| Crystal | System | Functional | Remark | Result |
|---|---|---|---|---|
| non-crystalline In–Ga–Zn oxide with [In]:[Ga]:[Zn] = 4:2:3 | O atom (bonded to 2 In, 1 Ga and 1 Zn; 3.52 Å from the defect) at an O vacancy (charge 0; the missing O was bonded to 2 In, 1 Ga and 1 Zn; nearest metals In at 1.7 Å, Zn at 1.9 Å, In at 2.5 Å, Ga at 2.6 Å and Zn at 3.5 Å) | DFT (r2SCAN) | such values missed their lab check; a learned potential made the glass; it may ionize in a larger cell | quadrupole coupling C_Q of ¹⁷O -1.41 MHz; field-gradient asymmetry η 0.66 |
| amorphous indium gallium oxide with an atomic In:Ga ratio of 1:1 | O atom (bonded to 2 In and 2 Ga; 2.99 Å from the defect) at an O vacancy holding one H (charge +1; as H on metal; the missing O was bonded to 2 In and 2 Ga; nearest metals In at 2.2 Å, Ga at 2.4 Å, Ga at 2.4 Å, In at 2.8 Å and Ga at 3.4 Å) | HSE06 on r2SCAN geometries | such values missed their lab check; a learned potential made the glass | quadrupole coupling C_Q of ¹⁷O 3.86 MHz |
| non-crystalline In–Ga–Zn oxide with [In]:[Ga]:[Zn] = 1:3:6 | O atom (bonded to 1 Ga and 3 Zn; 3.97 Å from the defect) at interstitial H (charge -1; as a hydroxyl; nearest metals Ga at 2.4 Å, Zn at 2.5 Å, Zn at 2.6 Å, Zn at 2.7 Å and Ga at 2.9 Å) | HSE06 on r2SCAN geometries | such values missed their lab check; a learned potential made the glass; metals trap two of the electrons, and in HSE06 such forms are almost never as stable as charge +1; includes a lasting rearrangement of the glass | quadrupole coupling C_Q of ¹⁷O 2.98 MHz |
| non-crystalline In–Ga–Zn oxide with [In]:[Ga]:[Zn] = 2:1:1 | O atom (bonded to 2 In and 1 Ga; 3.90 Å from the defect) at interstitial H (charge -1; as a hydroxyl; nearest metals Ga at 2.5 Å, Ga at 2.6 Å, In at 2.8 Å, Ga at 3.1 Å and Ga at 3.1 Å) | HSE06 on r2SCAN geometries | such values missed their lab check; a learned potential made the glass; it may ionize in a larger cell; metals trap two of the electrons, and in HSE06 such forms are almost never as stable as charge +1; includes a lasting rearrangement of the glass | quadrupole coupling C_Q of ¹⁷O 5.45 MHz |
| non-crystalline In–Ga–Zn oxide with [In]:[Ga]:[Zn] = 3:1:2 | O atom (bonded to 3 In; 3.38 Å from the defect) at interstitial H (charge +1; as a hydroxyl; nearest metals Ga at 2.4 Å, In at 2.6 Å, In at 2.6 Å, Zn at 2.7 Å and In at 2.8 Å) | DFT (r2SCAN) | such values missed their lab check; a learned potential made the glass | quadrupole coupling C_Q of ¹⁷O 5.78 MHz; field-gradient asymmetry η 0.44 |
| InGaZnO4 in the amorphous phase | O atom (neighbours Ga at 1.76 Å (which has 4 O), In at 1.99 Å (4 O); 3.55 Å from the defect) at an O vacancy holding one H (charge -1; as H on metal; the missing O was bonded to 2 In and 1 Zn; nearest metals In at 1.9 Å, Zn at 2.2 Å, In at 2.2 Å, Ga at 3.3 Å and Ga at 3.6 Å) | LAK on r2SCAN geometries | such values missed their lab check; a learned potential made the glass; it may ionize in a larger cell; metals trap two of the electrons, and in HSE06 such forms are almost never as stable as charge +1; includes a lasting rearrangement of the glass | quadrupole coupling C_Q of ¹⁷O 5.07 MHz; field-gradient asymmetry η 0.64 |
| non-crystalline In–Ga–Zn oxide with [In]:[Ga]:[Zn] = 5:1:6 | O atom (bonded to 1 In and 2 Zn at 1.90 to 2.22 Å), quenched, defect-free, sample ID 4 | HSE06 on r2SCAN geometries | such values missed their lab check; a learned potential made the glass | quadrupole coupling C_Q of ¹⁷O -3.43 MHz |
| amorphous In-Ga-Zn oxide (In:Ga:Zn = 1:2:1) | O atom (bonded to 3 In and 1 Ga; 3.33 Å from the defect) at interstitial H (charge -1; as a hydroxyl; nearest metals In at 2.6 Å, Ga at 2.6 Å, In at 2.6 Å, Ga at 2.9 Å and Ga at 3.3 Å) | LAK on r2SCAN geometries | such values missed their lab check; a learned potential made the glass; metals trap two of the electrons, and in HSE06 such forms are almost never as stable as charge +1; includes a lasting rearrangement of the glass | quadrupole coupling C_Q of ¹⁷O 3.67 MHz |